aqueous cleavage of the In-O bond of In(OH)2(H2O)-OSn(OH)3 (a cluster model of an oxide of In, Ga, Zn or Sn, such as IGZO or ITO) by water, hydrolysis in pure water, 3 additional explicit water molecules by ωB97M-V/SMD//B3LYP-D4 (remark: this method missed its lab check; includes the metal's uptake of water; the metal may hold too few waters; forms with a further bridge, which can be much lower, were left out) -> Gibbs energy of the reactant complex relative to the separated reactants (25 °C) -80.7 kJ/mol, Gibbs energy of the transition state relative to the separated reactants (In-O breaks, 25 °C) -44.0 kJ/mol, Gibbs energy of the product complex relative to the separated reactants (25 °C) -45.6 kJ/mol
aqueous Si(OH)3-F + H2O reaction (Si-F cleavage), extra explicit H2O: 3, medium: pure water, mechanism: associative by LC-ωPBE-D3(BJ)/SMD//B3LYP-D4 (remark: this method missed its lab check) -> Gibbs energy of the reactant complex relative to the separated reactants (25 °C) 8.8 kJ/mol, Gibbs energy of the first transition state relative to the separated reactants (Si-O forms and 2 H transfers, 25 °C) 55.5 kJ/mol, Gibbs energy of the intermediate relative to the separated reactants (adduct, 25 °C) 44.7 kJ/mol, Gibbs energy of the second transition state relative to the separated reactants (Si-F breaks, 25 °C) 76.8 kJ/mol, Gibbs energy of the product complex relative to the separated reactants (25 °C) 24.1 kJ/mol
the aqueous cleavage of the Si-N bond of Si(NH2)2(OH)-NHSiH3 (a cluster model of silicon nitride) by H2O2 (keeping its O-O bond), 3 further explicit waters, etchant at 1 mol/L, associative path by r2SCAN-D4/SMD//B3LYP-D4 (remark: this method missed its lab check) -> Gibbs energy of the reactant complex relative to the separated reactants (25 °C) 2.0 kJ/mol, Gibbs energy of the first transition state relative to the separated reactants (Si-O forms, 25 °C) 52.8 kJ/mol, Gibbs energy of the first intermediate relative to the separated reactants (adduct, 25 °C) -15.0 kJ/mol, Gibbs energy of the second intermediate relative to the separated reactants (adduct, 25 °C) 9.2 kJ/mol, Gibbs energy of the third transition state relative to the separated reactants (H transfer, 25 °C) 21.5 kJ/mol, Gibbs energy of the third intermediate relative to the separated reactants (adduct, 25 °C) 11.9 kJ/mol
the aqueous cleavage of the Si-Si bond of SiH2(OH)-Si(SiH3)2GeH3 (a cluster model of SiGe) by F⁻, 3 further explicit waters, etchant at 1 mol/L, associative path by r2SCAN-D4/SMD//B3LYP-D4 (remark: this method missed its lab check) -> Gibbs energy of the reactant complex relative to the separated reactants (25 °C) 13.5 kJ/mol, Gibbs energy of the first transition state relative to the separated reactants (Si-F forms, 25 °C) 33.5 kJ/mol, Gibbs energy of the first intermediate relative to the separated reactants (adduct, 25 °C) 31.6 kJ/mol, Gibbs energy of the second intermediate relative to the separated reactants (with the bond broken and a new group on the center, 25 °C) 14.0 kJ/mol, Gibbs energy of the third transition state relative to the separated reactants (H transfer, 25 °C) 12.9 kJ/mol, Gibbs energy of the product complex relative to the separated reactants (25 °C) -47.3 kJ/mol